Computed values

With DFT-PBE, we obtain for cubic CoRhPdSn (F-43m, #216) (under 15 GPa) a volume of 14.2 Å³ per atom.
Calculations on cubic NaSn3 (Pm-3m, #221) (ε_[001] = +2.4%, uniaxial) with MACE-MPA-0 (machine-learned potential) yield a volume of 26.7 Å³ per atom.
Calculations on rhombohedral ordered Zn0.5Hg0.5Se0.5Te0.5 (R3m, #160) with Stillinger-Weber (force field) yield a volume of 27.7 Å³ per atom.
With DFT-PBEsol, we obtain for rhombohedral Ga7PAs6 (R3, #146) a volume of 22.3 Å³ per atom.
Calculations on orthorhombic Ba2LaLi3O7 (Pmmm, #47) with DFT-PBEsol yield a volume of 13.5 Å³ per atom.
With DFT-PBEsol, we obtain for monoclinic SnSi2O6 (C2, #5) a volume of 14.1 Å³ per atom.
With DFT (LDA), we obtain for monoclinic IrPdGeSi (Pm, #6) (-1.2% equibiaxial strain in (100)) a volume of 14.5 Å³ per atom.
With DFT-PBEsol, we obtain for tetragonal TiAuAg2 (P4/mmm, #123) a volume of 16.8 Å³ per atom.
With PET-OMat-S (machine-learned potential), we obtain for MgCd3Te4 (Pm) a volume of 35.9 Å³ per atom.
Calculations on monoclinic MgNiO2 (C2/m, #12) (+1.5% equibiaxial strain in (001)) with DFT-PBE (remark: doubtful) yield a volume of 9.6 Å³ per atom.
With DFT-r2SCAN, we obtain for monoclinic LaLuO3 (lanthanum lutetium oxide) (C2/m, #12) (ε_[100] = -1%, uniaxial) a volume of 14.7 Å³ per atom.
With PBE+D3(BJ), we obtain for trigonal ordered In0.25Ga0.25Al0.5P (P3m1, #156) a volume of 21.5 Å³ per atom.